{"formula": "Mn2N", "sg": "C2/m", "xc": "r2SCAN", "largest on-site spin moment (sphere-integrated) [μB]": 3.14, "experiment": "Mn2N (orthorhombic, Pbcn): ordered moment 1.6 μB (for Mn, 120 K)"}
{"formula": "Sc2CrIr5B2", "sg": "P4/mbm", "xc": "r2SCAN", "formation energy per atom [eV/atom]": -0.8}
{"formula": "HfTcPtAl", "sg": "F-43m", "xc": "r2SCAN", "mean Bader atomic volume of hafnium [Å^3]": 11.9, "mean Bader atomic volume of technetium [Å^3]": 20.2, "mean Bader atomic volume of platinum [Å^3]": 24.2, "mean Bader atomic volume of aluminum [Å^3]": 6.7}
{"formula": "Ni5SnSb", "sg": "P4/mmm", "case": "121Sb Mössbauer spectrum", "xc": "r2SCAN", "chemical isomer shift of antimony with respect to InSb [mm/s]": 2.33, "quadrupole coupling eQV_zz at the Sb site [mm/s]": 1.68, "Vzz at the Sb nucleus [×10²¹ V/m²]": -3.83, "η of the EFG at Sb": 0.00}
{"formula": "RbLi4Ag3F12", "sg": "Im-3", "xc": "r2SCAN", "colour parameter L*": 40, "a* value": 0.00, "b* (CIELAB color)": -5, "chroma C*": 5}
{"formula": "CaMg4Sn2", "sg": "P4_2/mnm", "xc": "r2SCAN", "average net Bader charge per Ca atom [e]": 1.41, "average net Bader charge per Mg atom [e]": 1.14, "average net Bader charge per Sn atom [e]": -2.99}
{"formula": "Ca2MgTaO6", "sg": "P2_1/c", "xc": "r2SCAN", "electronic density of states at the Fermi level N(EF) [per eV per atom]": 0.59}
{"formula": "NbPt3Zn2", "sg": "P4/mmm", "xc": "r2SCAN", "volume-normalized absorption cross section of a small nanosphere in water (400–700 nm) [μm²/μm³]": 16, "volume-normalized absorption cross section of a small nanosphere in water (700–1350 nm) [μm²/μm³]": 4.3}